Simulation summary

Within r²SCAN+rVV10, the etch step (*Ge)2(*GeH)SiF + HF(g) → (*Ge)(*GeH)SiF2 + *GeH (HF breaking the Si-Ge back bond; Ge in place of three of the site's Si neighbours) on Si(100)-(2×1):H with one H on each dimer atom (1.18 nm² slab cell) (remark: not checked against measurements) is found to have a ΔE_ads before reaction (negative if bound) of -0.37 eV and a reaction energy with the separated reactants as the zero of energy of -0.76 eV.

The reaction N-H* + SiH3(NiPr2) → N-SiH3* + HNiPr2 (first ligand exchange) on α-cristobalite SiO2(101) surface with 4.9 NH2/nm² (A_cell = 1.63 nm²) was studied in r²SCAN+rVV10 (remark: not checked against measurements; the surface is metastable, as it has a lower form), where its ΔE_ads of the pre-reaction complex (negative when bound) equals -0.66 eV, its overall reaction energy ΔE (isolated reactants → isolated products) equals -0.37 eV, its ΔE (separated reactants → adsorbed products, before desorption) equals -0.59 eV and its ΔE for desorption of the volatile product equals 0.22 eV.